Simulation summary

C6H5NO3 (P21/m, no. 11), P = 1 GPa; rVV10; orientationally averaged effective hole mass (harmonic average) 2.241 m_0
C23H11F5Te2S2 (P-1, no. 2); rVV10 (remark: doubtful); orientationally averaged effective hole mass (harmonic average) 3.495 m_0
KNaThCl6 (Cm, no. 8); r2SCAN; orientationally averaged effective hole mass (harmonic average) 4.070 m_0
K3Tl2Br5 (I4/mmm, no. 139); rSCAN; orientationally averaged effective hole mass (harmonic average) 0.590 m_0
MgZnGa2Al2O8 (Imm2), -1.5% biaxial strain in the (001) plane, other dimensions held; PBEsol (remark: doubtful); orientationally averaged effective hole mass (harmonic average) 1.989 m_0
C11H12FAtN4O3 (P1); r²SCAN+rVV10; orientationally averaged effective hole mass (harmonic average) 2.389 m_0
Sc4In3N7 (I4/mmm, no. 139); PBEsol; orientationally averaged effective hole mass (harmonic average) 0.485 m_0; median energy of optical excitations 4.775 eV
Ge3Cl2Br4 (P-3m1), +1.2% biaxial strain in the (0001) plane; rev-vdW-DF2 (remark: doubtful); orientationally averaged effective hole mass (harmonic average) 1.168 m_0